Simulation summary

PBEsol on r2SCAN geometries predicts that the coherent twin boundary on (111) in Ir [Fm3̄m] (remark: not checked against measurements) has a planar fault energy of 181 mJ/m².

LDA on r2SCAN+rVV10 geometries predicts that a freestanding (1̄11)-oriented monoclinic HfO₂ (P21/c) thin film with a thickness of 6 cation layers (bare, doped with 1 Al for Hf and 1 interstitial H per 44 Å² cell, dopants in the middle layers) (remark: not checked against measurements) has a reaction energy for Al doping that consumes corundum and H₂O and yields monoclinic HfO₂ of 0.958 eV per Al and an abs. change in face-to-face E_vac offset (doped vs. undoped) of 0.25 eV.

optB88-vdW//rev-vdW-DF2 gives scission of Al(C₂H₅)₃Br* into Al(C₂H₅)₃* and Br* on γ-TiAl(110) terminated by Al (remark: this method puts whole depositions too far uphill) a reaction energy E_rxn, non-interacting separate adsorbates of 0.04 eV.

PBEsol with spin–orbit coupling + Boltzmann transport gives body-centred cubic tungsten (110) surface carrying one titanium adatom per surface cell (in-plane cell area 114 Å²) (remark: the same calculation in r2SCAN missed its lab check; a lower electronic state was found but not used) a diffuse scattering fraction 1 - p (0 for specular scattering) of 0.444, a one surface's contribution to (ρ − ρ0)d in a thick film, averaged over all current directions of 7.00 μΩ cm nm, an excess resistivity × film thickness per surface, thick-film limit, for current flow along [001] of 8.31 μΩ cm nm, an excess resistivity × film thickness per surface, thick-film limit, for current flow along [11̄0] of 5.70 μΩ cm nm, a defect cross-section for diffuse scattering of 42.9 Å² and a surface-defect resistivity increase times thickness, referred to the clean surface, per 1 nm⁻² of defects of 6.76 μΩ cm nm.

ωB97X-D3(BJ) predicts that gaseous W(SiH2ClO)Cl5 has a μ_tot of 2.64 D.

r2SCAN meta-GGA predicts that boron at an interstitial site in zincblende SiGe [F4̄3m] (an ordered alloy, charge +1, C3v symmetry, local vibrational mode: the highest of 3 found about its light atoms) (remark: the structure may be metastable in r2SCAN; further local modes may be missing) has a harm. freq. of 697 cm^-1, a harmonic vibrational frequency (64-site supercell, single k-point) of 714 cm^-1, a harmonic vibrational frequency with the defect's ¹¹B replaced by ¹⁰B of 726 cm^-1 and an ω_harm (²⁸Si → ³⁰Si at one Si 2.02 Å from defect B) of 694 cm^-1.

r2SCAN+rVV10 on rev-vdW-DF2 geometries gives an ordered monolayer of the phosphonic acid C10H6F17O3P (R-PO(OH)2 → RPO3H* + ½ H2, R = 1H,1H,2H,2H-perfluorodecyl) on bare Cu(111) substrate (molecular coverage 3.04 nm⁻², 1 per periodic cell) (remark: this kind of calculation missed its lab check; such changes were mostly too negative) a work-function modification Δϕ due to the coating of 0.11 eV.

scalar-relativistic r2SCAN gives a neutral Fe atom interacting with a neutral Nb atom in vacuum (energies in the center-of-mass system, collision at zero impact parameter, lowest state found) (remark: not checked against measurements) a distance of closest approach at 1 eV of 1.531 angstrom, a distance of closest approach at 3 eV of 1.472 angstrom, a distance of closest approach at 10 eV of 1.355 angstrom, a distance of closest approach at 30 eV of 1.198 angstrom, a distance of closest approach at 100 eV of 0.988 angstrom and a distance of closest approach at 300 eV of 0.793 angstrom.